With GGA-PBEsol, we obtain for C2 Si1 Zr1 in R3m, No. 160 a formation energy of 0.03 eV/atom.
With vdW-DF-C09, we obtain for rhombohedral sodium azide (starting from the R3m structure) a volume of 14.3 Å³/atom.
Calculations on Ag1 Cu1 In2 in P-3m1, No. 164 with GGA-PBEsol yield a phonon-limited resistivity at 300 K of 8.3 μΩ cm.
Calculations on perovskite KZnF3 in Pm-3m (at 6 GPa) with PBE+D3(BJ) yield a calculated smallest direct gap of 6.047 eV.